Relaxed structures from a DFT study of an N vacancy near the interface of SiO2 on the polar faces of Al0.25Ga0.75N

They can include metastable forms and reference structures, such as a clean host or a free molecule. Learned potentials proposed many of the starting structures, and made any amorphous part.

A periodic cell (Al20Ga59H6N74O73Si33, charge -1), relaxed in r2SCAN:
265
Lattice="11.4786 0 0 -0.4415 11.4701 0 0.8757 -0.6175 24.9292" pbc="T T T"
N 2.319 8.843 0.446
N 8.528 7.172 0.461
N 4.641 11.066 0.584
N 9.417 4.164 0.684
N 3.322 5.726 0.733
N 0.181 6.447 0.706
N 5.45 7.944 0.674
N 1.051 3.401 0.848
N 6.25 4.911 0.756
N 10.775 9.575 0.826
N 7.809 10.366 0.803
N 1.9 0.422 0.865
N 10.393 1.148 0.916
N 7.233 1.922 0.868
N 4.156 2.696 0.962
Ga 10.316 7.72 1.228
Ga 7.272 8.54 1.243
Ga 4.121 9.301 1.225
Ga 3.766 0.848 1.334
Ga 8.043 5.416 1.263
Ga 1.938 7.033 1.281
Al 1.073 10.07 1.286
Ga 6.807 0.1 1.354
Ga 9.025 2.399 1.411
Ga 2.806 3.976 1.434
Ga 11.168 4.704 1.351
Al 5.042 6.203 1.406
Al 9.508 10.869 1.424
Al 0.612 1.664 1.462
Ga 5.923 3.191 1.528
N 8.032 5.456 3.245
N 10.307 7.725 3.198
N 7.259 8.52 3.155
N 4.142 9.219 3.236
N 1.127 9.983 3.195
N 6.78 0.103 3.296
N 3.748 0.845 3.302
N 0.644 1.648 3.321
N 11.174 4.691 3.291
N 5.028 6.282 3.319
N 1.986 7.011 3.253
N 9.478 10.813 3.289
N 8.978 2.41 3.35
N 5.912 3.238 3.436
N 2.823 3.996 3.356
Ga 1.963 0.327 3.888
Ga 10.337 1.135 3.936
Ga 9.387 4.218 3.936
Al 3.27 5.75 3.936
Ga 0.178 6.483 3.888
Ga 8.545 7.229 3.872
Al 5.564 8.069 3.863
Al 2.403 8.751 3.888
Ga 10.799 9.507 3.859
Ga 7.693 10.304 3.902
Ga 7.207 1.89 3.983
Ga 4.128 2.653 3.968
Ga 1.042 3.441 3.959
Al 6.308 5.019 3.976
Ga 4.594 11.001 3.954
N 1.935 0.326 5.83
N 3.128 5.665 5.803
N 8.513 7.251 5.816
N 2.379 8.71 5.8
N 10.772 9.512 5.804
N 7.665 10.389 5.844
N 10.314 1.126 5.865
N 7.151 1.86 5.914
N 4.1 2.612 5.903
N 0.957 3.422 5.884
N 9.4 4.222 5.879
N 6.236 5.06 5.863
N 0.157 6.445 5.857
N 4.597 10.904 5.914
Ga 7.03 8.528 6.234
Al 1.914 6.947 6.43
Ga 10.273 7.744 6.447
Ga 1.057 10.011 6.447
Ga 9.437 10.789 6.444
Al 6.754 0.079 6.476
Ga 3.709 0.786 6.489
Ga 0.605 1.61 6.475
Ga 8.955 2.398 6.456
Ga 5.861 3.239 6.505
Ga 2.749 3.916 6.471
Al 11.151 4.689 6.454
Ga 8.017 5.49 6.516
Al 4.151 9.054 6.507
Ga 4.824 6.446 6.602
N 11.155 4.647 8.341
N 1.901 6.929 8.342
N 6.736 0.093 8.374
N 3.651 0.863 8.447
N 0.625 1.552 8.421
N 8.955 2.371 8.378
N 2.778 3.884 8.413
N 10.242 7.754 8.395
N 7.064 8.456 8.357
N 4.147 9.218 8.42
N 1.047 10.066 8.419
N 9.416 10.751 8.383
N 5.841 3.203 8.463
N 8.001 5.423 8.474
N 5.014 6.177 8.648
Ga 0.083 6.448 8.935
Ga 2.353 8.726 8.931
Ga 7.617 10.231 8.943
Al 1.932 0.342 9.034
Ga 10.281 1.085 8.967
Ga 7.185 1.887 9.019
Al 4.094 2.654 8.955
Ga 1.002 3.368 9.04
Ga 9.386 4.156 9.017
Ga 8.451 7.24 9.049
Ga 4.544 11.019 9.026
Ga 3.234 5.641 9.085
Al 5.392 7.964 9.144
Ga 10.75 9.514 9.05
Al 6.293 4.918 9.168
N 4.063 2.7 10.802
N 10.274 1.098 10.877
N 9.409 4.083 10.937
N 11.59 6.469 10.861
N 2.325 8.657 10.874
N 7.658 10.256 10.883
N 1.955 0.36 10.989
N 7.237 1.887 10.973
N 0.964 3.284 10.989
N 8.492 7.228 11.01
N 4.509 11 11.027
N 6.304 4.895 11.14
N 3.151 5.687 11.087
N 10.793 9.553 11.056
Al 1.829 6.925 11.216
N 5.317 8.058 11.164
Ga 6.774 0.085 11.509
Ga 3.766 0.962 11.47
Ga 11.174 4.653 11.517
Ga 1.136 10.023 11.541
Ga 9.396 10.804 11.482
Al 0.523 1.518 11.556
Al 8.995 2.347 11.556
Ga 5.808 3.053 11.599
Ga 2.714 3.852 11.689
Ga 8.144 5.395 11.663
Ga 10.281 7.719 11.713
Ga 7.187 8.518 11.678
Al 3.92 9.309 11.663
Ga 4.952 6.191 11.801
O 5.106 1.987 13.062
O 2.698 9.72 13.122
O 11.706 0.952 13.182
H 2.746 3.677 13.205
H 10.479 7.835 13.229
O 6.946 -0.094 13.283
O 9.293 2.12 13.254
O 11.417 5.132 13.256
O 8.725 5.29 13.376
O 7.538 8.894 13.445
O 4.983 6.045 13.641
O 9.086 11.023 13.754
Si 10.286 1.068 13.956
Si 7.511 10.388 14.031
Si 10.113 5.247 14.182
Si 5.244 2.28 14.659
O 3.284 7.704 14.694
Si 3.022 9.288 14.694
O 6.412 3.433 14.787
O 4.4 10.07 14.933
Si 4.152 6.357 14.98
O 3.771 2.71 15.182
O 10.177 4.005 15.217
O 10.137 6.552 15.184
O 3.01 5.225 15.261
O 10.626 1.457 15.492
O 5.671 1.031 15.585
O 6.94 10.455 15.56
O 1.177 3.219 15.681
Si 2.709 3.739 15.829
O 1.893 9.58 15.82
O 7.785 5.594 15.905
Si 5.406 10.925 15.863
Si 11.085 2.948 15.998
Si 7.153 4.08 16.079
O 5.069 6.574 16.345
Si 8.981 6.674 16.288
O 8.661 8.271 16.519
O 8.166 3.009 16.747
O 10.929 9.687 16.654
O 5.962 4.267 17.17
Si 0.979 9.42 17.162
O 2.984 3.777 17.403
Si 9.481 9.407 17.352
O 4.928 10.578 17.362
O 10.655 3.065 17.572
O 8.607 10.75 17.638
Si 5.61 5.764 17.675
O 9.496 6.192 17.75
O 1.085 7.957 17.904
Si 9.103 2.972 18.08
O 1.452 10.557 18.241
O 6.94 6.288 18.499
Si 3.14 4.617 18.75
O 4.405 5.636 18.736
O 9.889 8.923 18.85
Si 5.389 -0.432 18.91
O 8.921 1.597 18.887
Si 8.453 5.79 18.925
Si 8.485 0.053 18.972
O 1.84 5.559 18.954
O 4.489 0.911 19.1
O 8.611 4.176 19.067
O 6.91 -0.022 19.19
Si 1.4 7.084 19.262
Si 1.7 -0.359 19.769
O 3.391 3.45 19.827
O 4.466 9.753 19.795
O 2.115 1.188 19.983
O 2.631 7.826 19.998
Si 3.598 1.87 20.082
Si 9.97 9.853 20.188
O 11.199 10.891 20.176
O 8.923 6.513 20.284
O 11.597 6.903 20.257
O 8.666 10.785 20.276
Si 3.288 9.118 20.719
O 2.153 10.267 20.815
Si 10.211 7.136 21.05
O 10.076 8.728 21.321
O 4.378 1.905 21.491
O 5.794 -0.256 22.086
O 3.666 8.658 22.234
O 10.13 6.462 22.548
Si 5.274 1.168 22.595
O 6.174 8.641 23.145
O 5.369 4.183 23.24
O 1.579 7.321 23.238
O 11.499 4.293 23.279
O 6.48 1.941 23.36
O 10.229 1.933 23.365
O 8.797 4.11 23.38
O 2.779 4.709 23.353
O 7.425 6.267 23.38
O 8.223 -0.554 23.514
O 1.578 0.886 23.485
O 4.704 6.61 23.535
Ga 6.039 10.377 23.527
O 8.772 8.34 23.561
Si 2.727 8.386 23.554
O 10.363 10.375 23.568
O 4.151 0.681 23.733
Ga 7.038 3.723 23.745
Ga 1.216 5.58 23.691
Si 8.985 6.748 23.663
O 2.046 9.876 23.661
Si 10.229 3.473 23.799
Si 6.173 7.242 23.832
Ga 11.309 0.611 23.873
Si 4.23 5.079 23.863
Si 2.746 -0.042 24.037
Si 8.893 9.882 23.966
H 11.602 9.045 24.734
H 8.063 1.284 24.772
H 1.954 2.776 24.752
H 5.126 2.113 24.878

A periodic cell (Al20Ga59H6N74O73Si33, charge -1), relaxed in r2SCAN:
265
Lattice="11.4786 0 0 -0.4415 11.4701 0 0.8757 -0.6175 24.9292" pbc="T T T"
N 2.24 8.856 0.394
N 8.465 7.191 0.496
N 4.605 11.107 0.535
N 9.382 4.169 0.688
N 3.279 5.745 0.725
N 0.13 6.463 0.701
N 5.392 7.959 0.668
N 1.849 0.43 0.842
N 6.215 4.919 0.756
N 10.715 9.579 0.843
N 7.757 10.333 0.831
N 10.348 1.139 0.935
N 7.204 1.92 0.861
N 4.105 2.728 0.938
N 1.017 3.412 0.856
Ga 4.037 9.347 1.134
Ga 10.263 7.726 1.246
Ga 6.768 0.098 1.344
Ga 3.716 0.877 1.287
Ga 11.134 4.714 1.348
Ga 8.009 5.419 1.27
Ga 1.895 7.049 1.263
Ga 7.179 8.528 1.321
Al 1.012 10.085 1.272
Ga 8.99 2.405 1.417
Ga 2.768 4.006 1.448
Al 5.001 6.213 1.398
Al 0.57 1.671 1.462
Ga 5.885 3.185 1.501
Al 9.447 10.864 1.457
N 4.004 9.312 3.084
N 8.024 5.456 3.249
N 1.955 7.025 3.24
N 10.245 7.727 3.219
N 1.047 10.009 3.179
N 6.758 0.095 3.288
N 3.691 0.897 3.254
N 0.602 1.662 3.323
N 11.158 4.7 3.287
N 5.005 6.283 3.309
N 7.102 8.488 3.277
N 9.394 10.796 3.327
N 8.958 2.414 3.353
N 5.893 3.219 3.404
N 2.803 4.038 3.376
Al 2.333 8.784 3.844
Ga 1.929 0.343 3.87
Ga 10.301 1.125 3.941
Ga 9.383 4.216 3.939
Al 6.309 4.99 3.947
Ga 0.155 6.491 3.884
Ga 8.481 7.228 3.913
Al 5.295 8.129 3.853
Ga 10.747 9.51 3.87
Ga 4.537 11.062 3.887
Ga 7.192 1.878 3.974
Ga 4.107 2.677 3.955
Ga 1.028 3.454 3.958
Al 3.277 5.791 3.952
Ga 7.61 10.257 3.958
N 1.924 0.343 5.812
N 6.386 4.863 5.818
N 3.332 5.813 5.844
N 2.318 8.732 5.755
N 10.754 9.504 5.812
N 4.585 11.122 5.838
N 10.305 1.077 5.872
N 7.217 1.786 5.903
N 4.112 2.664 5.89
N 1.024 3.448 5.887
N 9.473 4.19 5.881
N 0.211 6.433 5.854
N 8.539 7.227 5.864
N 7.552 10.154 5.92
Ga 4.266 9.168 6.142
Al 1.969 6.981 6.419
Ga 1.048 10.029 6.438
Al 6.759 0.04 6.477
Ga 3.682 0.859 6.475
Ga 0.612 1.62 6.465
Ga 8.984 2.379 6.462
Ga 5.912 3.137 6.497
Ga 2.831 4.011 6.462
Al 11.206 4.685 6.461
Ga 8.097 5.428 6.525
Ga 10.322 7.723 6.453
Ga 9.386 10.731 6.452
Ga 5.293 6.358 6.588
Al 7.149 8.324 6.573
N 11.201 4.645 8.348
N 1.953 6.931 8.328
N 4.237 9.172 8.296
N 6.78 0.074 8.376
N 3.679 0.86 8.439
N 0.657 1.559 8.41
N 8.99 2.361 8.384
N 2.827 3.894 8.402
N 10.296 7.74 8.406
N 1.084 10.068 8.406
N 9.45 10.743 8.389
N 5.885 3.182 8.459
N 8.056 5.407 8.49
N 7.176 8.45 8.477
N 5.088 6.171 8.624
Al 4.134 2.651 8.947
Ga 0.143 6.443 8.937
Ga 2.437 8.74 8.852
Al 1.96 0.341 9.021
Ga 10.321 1.078 8.967
Ga 7.222 1.868 9.027
Ga 1.053 3.369 9.036
Ga 9.437 4.138 9.032
Ga 3.303 5.651 9.046
Ga 7.67 10.246 9.001
Ga 4.576 10.981 8.965
Ga 8.54 7.202 9.12
Al 5.455 7.958 9.139
Ga 10.796 9.506 9.054
Al 6.346 4.896 9.178
N 4.105 2.694 10.794
N 2.392 8.667 10.81
N 10.317 1.091 10.878
N 9.458 4.073 10.949
N 0.173 6.464 10.867
N 7.709 10.259 10.926
N 1.986 0.353 10.976
N 7.277 1.876 10.979
N 1.012 3.278 10.988
N 4.548 10.983 10.987
N 6.348 4.883 11.141
N 3.211 5.688 11.055
N 8.559 7.208 11.063
N 10.841 9.544 11.061
Al 1.898 6.936 11.156
N 5.367 8.051 11.156
Ga 3.797 0.944 11.417
Ga 6.803 0.078 11.516
Ga 11.225 4.649 11.525
Ga 1.194 10.008 11.522
Ga 9.451 10.8 11.509
Al 0.563 1.511 11.559
Al 9.037 2.336 11.562
Ga 5.846 3.041 11.607
Al 3.965 9.298 11.64
Ga 2.765 3.858 11.674
Ga 8.186 5.373 11.687
Ga 10.352 7.71 11.743
Ga 7.237 8.507 11.692
Ga 4.996 6.185 11.797
O 5.149 1.991 13.065
O 2.707 9.684 13.095
O 11.729 0.931 13.182
H 2.803 3.714 13.192
O 6.948 -0.114 13.291
O 9.325 2.107 13.26
O 11.424 5.117 13.268
H 10.573 7.84 13.254
O 8.73 5.248 13.406
O 7.56 8.879 13.465
O 5.015 6.043 13.636
O 9.1 11.015 13.771
Si 10.313 1.055 13.965
Si 7.521 10.376 14.043
Si 10.125 5.225 14.2
Si 5.267 2.283 14.662
O 3.329 7.706 14.698
Si 3.025 9.28 14.683
O 6.428 3.438 14.804
O 4.376 10.107 14.925
Si 4.182 6.35 14.976
O 3.788 2.708 15.174
O 10.198 3.992 15.242
O 3.03 5.225 15.244
O 10.144 6.539 15.193
O 10.658 1.443 15.5
O 5.695 1.039 15.595
O 6.933 10.439 15.566
O 1.199 3.213 15.687
Si 2.73 3.74 15.82
O 1.878 9.552 15.799
O 7.799 5.582 15.928
Si 5.403 10.928 15.864
Si 11.11 2.933 16.014
Si 7.17 4.069 16.101
O 5.094 6.553 16.347
Si 8.993 6.665 16.302
O 8.659 8.259 16.522
O 10.918 9.68 16.651
O 8.186 2.996 16.761
Si 0.971 9.41 17.149
O 5.982 4.253 17.197
O 3.01 3.792 17.392
Si 9.475 9.398 17.356
O 4.921 10.576 17.361
O 10.677 3.042 17.587
O 8.604 10.742 17.643
Si 5.627 5.755 17.688
O 9.511 6.193 17.765
O 1.067 7.954 17.907
Si 9.123 2.96 18.094
O 1.45 10.556 18.216
O 6.955 6.279 18.515
Si 3.146 4.628 18.744
O 4.414 5.644 18.741
Si 5.384 -0.433 18.91
O 8.931 1.586 18.903
O 1.841 5.563 18.944
Si 8.47 5.783 18.939
O 9.879 8.908 18.852
Si 8.483 0.045 18.979
O 4.484 0.91 19.1
O 8.636 4.169 19.076
O 6.906 -0.023 19.188
Si 1.389 7.082 19.265
Si 1.687 -0.353 19.739
O 3.382 3.455 19.816
O 4.46 9.752 19.796
O 2.097 1.197 19.947
O 2.618 7.833 19.994
Si 3.581 1.873 20.067
O 11.188 10.888 20.149
Si 9.966 9.841 20.187
O 8.93 6.503 20.305
O 11.595 6.885 20.273
O 8.656 10.767 20.282
Si 3.271 9.127 20.712
O 2.143 10.284 20.791
Si 10.214 7.129 21.076
O 10.09 8.726 21.328
O 4.339 1.912 21.486
O 5.774 -0.239 22.066
O 3.617 8.675 22.238
Si 5.237 1.175 22.587
O 10.112 6.468 22.583
O 6.141 8.652 23.137
O 5.32 4.174 23.247
O 1.503 7.332 23.199
O 11.466 4.279 23.282
O 2.734 4.735 23.349
O 6.442 1.946 23.357
O 10.176 1.926 23.384
O 8.762 4.114 23.383
O 7.393 6.268 23.385
O 8.207 -0.551 23.536
O 1.52 0.914 23.484
O 4.683 6.611 23.515
O 8.733 8.341 23.549
Si 2.638 8.407 23.528
Ga 6.018 10.396 23.505
O 1.956 9.897 23.626
O 10.33 10.362 23.605
O 4.102 0.676 23.712
Ga 6.999 3.733 23.741
Ga 1.161 5.594 23.68
Si 8.948 6.756 23.685
Si 10.191 3.471 23.803
Si 6.142 7.252 23.824
Ga 11.261 0.606 23.889
Si 4.19 5.092 23.855
Si 2.687 -0.03 24.015
Si 8.858 9.867 23.99
H 8.047 1.277 24.765
H 1.929 2.786 24.76
H 11.52 9.056 24.752
H 5.063 2.171 24.855

A periodic cell (Al20Ga59H6N74O73Si33, charge +2, net moment 1 μB), relaxed in r2SCAN:
265
Lattice="11.4786 0 0 -0.4415 11.4701 0 0.8757 -0.6175 24.9292" pbc="T T T"
N 2.28 8.834 0.421
N 8.514 7.157 0.476
N 4.631 11.098 0.572
N 9.402 4.151 0.682
N 6.255 4.858 0.725
N 3.273 5.688 0.701
N 0.164 6.437 0.692
N 1.027 3.387 0.842
N 5.421 7.912 0.789
N 10.746 9.557 0.842
N 7.794 10.341 0.822
N 1.879 0.413 0.857
N 10.374 1.128 0.921
N 7.232 1.894 0.864
N 4.133 2.701 0.948
Ga 4.044 9.355 1.106
Ga 8.034 5.394 1.242
Ga 1.918 7.022 1.241
Ga 10.309 7.703 1.223
Ga 7.304 8.529 1.228
Ga 6.8 0.083 1.342
Ga 3.735 0.86 1.293
Ga 11.153 4.694 1.325
Al 5 6.078 1.311
Al 1.04 10.07 1.261
Al 0.591 1.651 1.446
Ga 9.02 2.387 1.395
Ga 2.771 3.957 1.422
Al 9.491 10.86 1.43
Ga 5.915 3.148 1.493
N 8.033 5.457 3.245
N 4.999 6.197 3.235
N 1.977 7.014 3.242
N 10.272 7.721 3.214
Al 5.41 7.995 3.24
N 7.181 8.494 3.221
N 4.079 9.261 3.168
N 1.097 9.987 3.188
N 6.783 0.086 3.301
N 3.726 0.861 3.278
N 0.628 1.644 3.316
N 8.977 2.408 3.346
N 11.171 4.691 3.279
N 9.44 10.793 3.312
N 5.914 3.209 3.413
N 2.808 4.001 3.362
Ga 1.949 0.33 3.868
Ga 10.327 1.128 3.921
Ga 4.122 2.657 3.938
Ga 1.028 3.435 3.94
Ga 9.396 4.211 3.919
Al 6.326 4.979 3.911
Al 3.256 5.752 3.893
Ga 0.165 6.479 3.862
Ga 8.518 7.22 3.888
Al 2.372 8.762 3.85
Ga 10.785 9.503 3.854
Ga 7.663 10.278 3.911
Ga 4.577 11.037 3.89
Ga 7.219 1.877 3.962
N 1.945 0.34 5.821
N 6.327 4.996 5.816
N 3.252 5.772 5.807
N 0.193 6.45 5.844
N 2.381 8.726 5.782
N 10.78 9.513 5.809
N 10.322 1.117 5.861
N 7.202 1.833 5.902
N 4.123 2.656 5.883
N 0.997 3.449 5.876
N 9.44 4.228 5.872
N 8.501 7.276 5.86
N 7.614 10.262 5.889
N 4.623 11.029 5.859
Al 1.925 6.979 6.435
Al 6.783 0.086 6.502
Ga 3.691 0.859 6.49
Ga 0.622 1.625 6.483
Ga 8.99 2.406 6.466
Ga 5.907 3.164 6.5
Ga 2.774 3.943 6.469
Al 11.185 4.699 6.462
Ga 8.091 5.469 6.537
Ga 10.339 7.742 6.471
Ga 4.058 9.326 6.53
Ga 1.044 10.049 6.476
Ga 9.461 10.799 6.459
Ga 4.976 6.101 6.606
Al 7.413 8.568 6.614
N 11.193 4.673 8.343
N 1.939 6.965 8.323
N 6.768 0.108 8.39
N 3.684 0.888 8.436
N 0.662 1.575 8.421
N 8.987 2.385 8.38
N 5.875 3.231 8.445
N 2.819 3.926 8.398
N 10.288 7.775 8.414
N 7.147 8.483 8.441
N 4.18 9.234 8.444
N 1.08 10.093 8.434
N 9.447 10.766 8.388
N 8.043 5.446 8.48
N 5.063 6.241 8.534
Ga 10.321 1.105 8.996
Ga 7.222 1.914 9.047
Al 4.125 2.68 8.963
Ga 9.433 4.162 9.037
Ga 0.131 6.463 8.971
Ga 2.36 8.745 8.981
Ga 7.674 10.307 9.043
Al 1.97 0.372 9.08
Ga 1.035 3.39 9.056
Ga 3.249 5.687 9.085
Ga 8.542 7.226 9.141
Ga 10.788 9.544 9.114
Ga 4.574 11.073 9.08
Al 6.343 4.936 9.174
Al 5.443 8.008 9.189
N 4.096 2.733 10.791
N 10.309 1.117 10.891
N 9.441 4.104 10.94
N 0.161 6.493 10.885
N 2.363 8.678 10.9
N 7.706 10.291 10.941
N 2.01 0.396 11.019
N 7.263 1.919 10.989
N 0.998 3.31 10.994
N 3.202 5.725 11.048
N 4.542 11.031 11.043
N 6.326 4.931 11.114
N 8.544 7.248 11.063
N 10.841 9.587 11.101
N 5.356 8.08 11.155
Al 1.872 6.951 11.281
Ga 11.203 4.671 11.546
Ga 6.806 0.118 11.552
Ga 3.82 1.018 11.573
Al 0.559 1.538 11.583
Al 9.033 2.369 11.578
Ga 5.826 3.081 11.608
Ga 1.193 10.068 11.642
Ga 9.447 10.837 11.597
Ga 2.753 3.885 11.68
Ga 8.173 5.406 11.687
Ga 7.228 8.542 11.717
Al 3.951 9.344 11.691
Ga 4.984 6.213 11.829
Ga 10.341 7.747 11.774
O 5.056 1.95 13.036
O 2.659 9.798 13.12
O 11.72 0.926 13.188
H 2.802 3.766 13.194
O 6.959 -0.064 13.314
O 9.326 2.123 13.263
O 11.415 5.157 13.273
H 10.544 7.864 13.286
O 8.722 5.257 13.385
O 7.534 8.909 13.477
O 4.994 6.02 13.64
O 9.098 11.026 13.74
Si 10.31 1.074 13.984
Si 7.507 10.402 14.07
Si 10.107 5.239 14.209
O 3.256 7.696 14.538
Si 5.198 2.266 14.656
O 6.384 3.401 14.744
Si 3.003 9.282 14.686
O 4.412 10.02 14.893
Si 4.12 6.365 14.957
O 3.727 2.725 15.137
O 10.163 3.988 15.217
O 2.978 5.236 15.234
O 10.112 6.552 15.186
O 10.634 1.448 15.515
O 5.597 1.004 15.565
O 6.921 10.473 15.584
O 1.152 3.231 15.687
Si 2.682 3.753 15.825
O 1.906 9.54 15.836
O 7.75 5.601 15.867
Si 5.367 10.904 15.863
Si 11.068 2.95 16.03
Si 7.112 4.088 16.043
O 5.007 6.624 16.325
Si 8.945 6.674 16.285
O 8.643 8.274 16.51
O 10.93 9.658 16.64
O 8.119 3.025 16.729
O 5.893 4.299 17.095
Si 0.97 9.389 17.174
Si 9.481 9.397 17.347
O 4.852 10.552 17.342
O 2.975 3.786 17.39
O 10.606 3.07 17.587
Si 5.562 5.788 17.645
O 8.627 10.752 17.622
O 9.45 6.179 17.743
O 1.071 7.923 17.902
Si 9.044 2.976 18.074
O 1.434 10.523 18.257
O 6.897 6.294 18.467
Si 3.121 4.614 18.747
O 4.37 5.65 18.716
O 9.885 8.914 18.848
Si 5.361 -0.465 18.895
Si 8.466 0.041 18.946
O 8.853 1.596 18.869
Si 8.399 5.784 18.913
O 1.809 5.532 18.978
O 6.892 -0.088 19.143
O 4.48 0.886 19.112
O 8.544 4.172 19.064
Si 1.367 7.059 19.268
Si 1.682 -0.374 19.776
O 3.392 3.438 19.81
O 4.447 9.719 19.786
O 2.092 1.179 19.971
O 2.584 7.81 20.023
Si 3.575 1.857 20.064
Si 9.945 9.845 20.185
O 11.19 10.863 20.212
O 8.869 6.502 20.282
O 11.555 6.894 20.258
O 8.65 10.791 20.262
Si 3.263 9.104 20.706
O 2.153 10.274 20.832
Si 10.163 7.13 21.028
O 10.007 8.717 21.327
O 4.331 1.898 21.496
O 5.786 -0.262 22.055
O 3.646 8.65 22.237
O 10.101 6.448 22.541
Si 5.242 1.154 22.567
O 5.354 4.158 23.232
O 1.524 7.321 23.236
O 11.486 4.261 23.284
O 2.749 4.711 23.306
O 6.126 8.653 23.302
O 6.453 1.906 23.362
O 10.179 1.904 23.394
O 8.785 4.115 23.377
O 7.395 6.251 23.439
O 8.235 -0.558 23.531
O 1.554 0.9 23.5
Si 2.671 8.389 23.516
Ga 6.044 10.419 23.499
Ga 1.183 5.573 23.645
O 4.7 6.588 23.572
O 8.733 8.313 23.594
O 10.368 10.336 23.606
O 4.141 0.641 23.729
Ga 7.031 3.676 23.689
Si 8.97 6.722 23.658
O 1.984 9.869 23.668
Si 10.209 3.453 23.786
Si 4.2 5.051 23.82
Ga 11.288 0.589 23.853
Si 6.153 7.219 23.887
Si 2.718 -0.05 24.017
Si 8.889 9.857 23.966
H 1.933 2.753 24.745
H 11.563 9.035 24.749
H 8.073 1.251 24.766
H 5.101 2.127 24.862
